Calculated properties

Compound, Symmetry, Case, Theory, Remark, Result
L12 Pd3Fe, -, "neutral point defect V_Fe, 32-atom cell", r²SCAN, doubtful, total magnetic moment per cell 31.11 μB
GeSiN2O, Cm, "neutral point defect V_N (next to 2 Ge and 1 Si), 30-atom cell", PBEsol, -, total magnetic moment per cell 0.999 μB; largest atomic spin magnetic moment 0.185 μB
SnSiO4, Cmmm, "point defect N_O (4-fold site), 25% N", AM05, -, total magnetic moment per cell 1 μB; largest atomic spin magnetic moment 0.660 μB
Mg4HfZrO8, C2/m, "neutral point defect Hf_Mg (6-fold site), 28-atom cell", rev-vdW-DF2, "doubtful: the moment doesn't fit the electron count, so bands are partly filled on this k-mesh", total magnetic moment per cell 1.396 μB; largest atomic spin magnetic moment 0.546 μB
GaAl2N3, Cmc2_1, "point defect Hg_Ga, 1 in 4", LDA, doubtful, total magnetic moment per cell 0.382 μB; largest atomic spin magnetic moment 0.057 μB
In5P4As, Cm, "neutral point defect V_P (site 2 of 4), 30-atom cell", LDA, doubtful, total magnetic moment per cell 0.000 μB; largest atomic spin magnetic moment 0.000 μB
LiMn2InTe4, I-42m, "neutral point defect V_Mn, 32-atom cell", r²SCAN, -, total magnetic moment per cell 2.996 μB; largest atomic spin magnetic moment 4.352 μB
KNbO3, Amm2, "neutral point defect V_K, 30-atom cell", optB88-vdW, doubtful, total magnetic moment per cell 0.279 μB; largest atomic spin magnetic moment 0.025 μB